{"compound": "Nb2MoSn", "space_group": "P42/mmc", "method": "r2SCAN meta-GGA", "400–700 nm absorption cross section per volume of a sphere in water in the small-particle limit [μm²/μm³]": 9.5, "700–1350 nm absorption cross section per volume of a sphere in water in the small-particle limit [μm²/μm³]": 3.6}
{"compound": "Cs2EuI4", "space_group": "I4/mmm", "method": "r2SCAN+rVV10", "distance to the convex hull [meV per atom]": 47, "atomisation energy per atom [eV/atom]": 3.19, "calculated density [g/cc]": 4.13, "ΔH_f (incl. SOC) [eV/atom]": -1.776}
{"compound": "BaIn2Se2S2", "space_group": "Cccm", "method": "r2SCAN+rVV10", "mean net atomic charge of Ba from Bader analysis [e]": 1.52, "mean net atomic charge of In from Bader analysis [e]": 1.23, "mean net atomic charge of Se from Bader analysis [e]": -0.94, "mean net atomic charge of S from Bader analysis [e]": -1.05}
{"compound": "NbI5", "space_group": "P-1", "experiment": "NbI5 (monoclinic, P21/c): density 5.29 g/cm³ (single crystal); NbI5 (phase not stated): formation enthalpy -0.466 eV/atom (298 K)", "method": "r2SCAN+rVV10", "distance to the convex hull [meV per atom]": 0.0, "atomisation energy per atom [eV/atom]": 2.87, "calculated density [g/cc]": 5.23, "ΔH_f (incl. SOC) [eV/atom]": -0.518}
{"compound": "HoAsO", "space_group": "Imm2", "method": "r2SCAN meta-GGA", "remark": "4f levels left out", "calculated bandgap energy [eV]": 0.0}
{"compound": "Ni2Ir", "space_group": "C2/m", "method": "r2SCAN meta-GGA", "electronic density of states at the Fermi level N(E_F) [per eV per atom]": 1.16}
{"compound": "Ag2GeO3", "space_group": "Cmc21", "method": "r2SCAN with spin–orbit coupling", "valence-band spin-splitting energy [meV]": 72, "linear spin-splitting coefficient for holes [eV Å]": 0.37, "spin-orbit-induced spin splitting in the conduction band [meV]": 0.00, "linear spin-splitting coefficient of the conduction band [eV Å]": 0.12}
{"compound": "MnPdCuGa", "space_group": "F-43m", "method": "r2SCAN meta-GGA", "calculated bandgap energy [eV]": 0.0}
{"compound": "hexagonal close-packed La", "method": "r2SCAN meta-GGA", "La 5d PDOS per atom integrated over occupied states": 2.3, "occupied La 5d band centre relative to E_F [eV]": -0.88, "La 4f PDOS per atom integrated over occupied states": 0.1, "occupied La 4f band centre relative to E_F [eV]": -0.55}
{"compound": "La17Al4Ge9N33", "space_group": "F-43m", "method": "r2SCAN meta-GGA", "mean net atomic charge of La from Bader analysis [e]": 1.94, "mean net atomic charge of Al from Bader analysis [e]": 2.47, "mean net atomic charge of Ge from Bader analysis [e]": 1.97, "mean net atomic charge of N from Bader analysis [e]": -1.84}
{"compound": "Mg3Au2Zn", "space_group": "Cmmm", "method": "r2SCAN meta-GGA", "single-crystal elastic constant C11 [GPa]": 138, "single-crystal elastic constant C12 [GPa]": 26.3, "single-crystal elastic constant C13 [GPa]": 72.8, "single-crystal elastic constant C22 [GPa]": 135, "single-crystal elastic constant C23 [GPa]": 70.5, "single-crystal elastic constant C33 [GPa]": 99.7}
{"compound": "calcite-type GaBO3", "method": "r2SCAN shifted to the HSE06 gap", "long-wavelength refractive index": 1.80, "ε_inf": 3.23, "RI at 589 nm": 1.81, "Δn(λ → ∞)": 0.073, "birefringence (λ = 589 nm)": 0.075, "constringence": 70}
{"compound": "Fe(NH3)2C2O4", "space_group": "C2/c", "method": "r2SCAN+U+rVV10", "antiferromagnetic ordering temperature [K]": 4.1, "T_MFA [K]": 19, "T_CW [K]": -19, "magnon band width [meV]": 2.5, "maximum spin wave speed c_max [km s⁻¹]": 1.7, "lowest magnon propagation speed [km s⁻¹]": 0.20}
{"compound": "V2WO8", "space_group": "Cm", "method": "r2SCAN meta-GGA", "single-crystal elastic constant C44 [GPa]": 37.2, "single-crystal elastic constant C55 [GPa]": 50.4, "single-crystal elastic constant C66 [GPa]": 58.1, "single-crystal elastic constant C15 [GPa]": 7.8, "single-crystal elastic constant C25 [GPa]": -4.0, "single-crystal elastic constant C35 [GPa]": -2.2}
{"compound": "(NH4)2NaVF6", "space_group": "C2/m", "method": "r2SCAN+U", "formation energy per atom [eV/atom]": -1.7}
{"compound": "NaLi2MnH6", "space_group": "R3", "method": "r2SCAN meta-GGA", "effective density of states in the valence band at 300 K [per cm³]": 2.1e+20, "energy offset ΔE to the next same-spin valence band [eV]": 2.63, "energy offset to the valence-band maximum of the other spin channel [eV]": 1.29}